DFT results

Pt on the Pd site (PtPd) in Ti₆PdIn (space group Pm3̄, no. 200) (1 in 4) was studied in hybrid DFT (HSE06), where its DOS near EF (about ±0.4 eV) equals 0.692 states/eV per atom. Fe₂As₂SbP (space group C2/m, no. 12) was studied in DFT (PBEsol), where its DOS near EF (about ±0.4 eV) equals 0.579 states/eV per atom and its mixing energy relative to FeAsP and FeAsSb in the P2/m structure equals -15.02 meV atom⁻¹. Within DFT (r2SCAN), Ti₃Nb₁₃ (space group Amm2, no. 38) is found to have a DOS near EF (about ±0.4 eV) of 1.442 states/eV per atom. A neutral Sn interstitial in InAuNiSn (space group P3m1) (36-atom cell) was studied in HISS, where its DOS near EF (about ±0.4 eV) equals 0.328 states/eV per atom. niggliite (PtSn) was studied in r2SCAN+rVV10, where its DOS near EF (about ±0.4 eV) equals 0.332 states/eV per atom. Within WC, a neutral W vacancy (VW) in Nb₆WRh (space group Pm3̄, no. 200) (32-atom cell) is found to have a DOS near EF (about ±0.4 eV) of 1.089 states/eV per atom. Within DFT (PBEsol), Fe on the Mn site (FeMn) in La₂MnPt₄Si₃ (space group P4̄m2, no. 115) (1 in 4) (remark: not the ground state) is found to have a DOS near EF (about ±0.4 eV) of 0.641 states/eV per atom, a spin polarisation near the Fermi level of -5.99 %, a total spin moment ms of the cell of 13.8 μB and a largest atomic spin magnetic moment of 3.420 μB. BaCaNi₂Si₂ (space group P4mm, no. 99) was studied in hybrid DFT (HSE06), where its DOS near EF (about ±0.4 eV) equals 0.542 states/eV per atom. Within DFT (r2SCAN), a neutral In vacancy (VIn) in In₂GaTe₃ (space group P3̄m1, no. 164) (24-atom cell) is found to have a DOS near EF (about ±0.4 eV) of 0.381 states/eV per atom. Within optB86b-vdW, Cl on the S site (ClS) in Ti₃S (space group Cmcm, no. 63) (1 in 6) is found to have a DOS near EF (about ±0.4 eV) of 0.847 states/eV per atom. La₆As₂P₃S (space group C2/m, no. 12) was studied in DFT (PBEsol), where its DOS near EF (about ±0.4 eV) equals 0.229 states/eV per atom. Hf₂CN (space group R3m, no. 160) was studied in r2SCAN+D3(BJ)-ATM, where its DOS near EF (about ±0.4 eV) equals 0.304 states/eV per atom.